Simulation summary

SrGaN (space group P4/nmm), -3% uniaxial strain along [100], other dimensions held by HSE06 => density of states within about 0.2 eV of the Fermi level 0.150 states/eV per atom, energy relative to the unstrained cell 6.434 meV/atom, uniaxial stress, positive in tension -3.787 GPa
GaSiIO₆ (space group P312, #149) by r²SCAN+rVV10 => volume 9.9 Å³ per atom
NaBe4As3 (space group P4/mmm) by r2SCAN => hole mass (harmonic mean over directions) 0.300 m_e
B₂PSb (space group R3m, #160), biaxially strained by +4.5% in the (11-20) plane by r2SCAN => energy relative to the unstrained cell 55.99 meV/atom, mean in-plane stress, positive in tension 12.40 GPa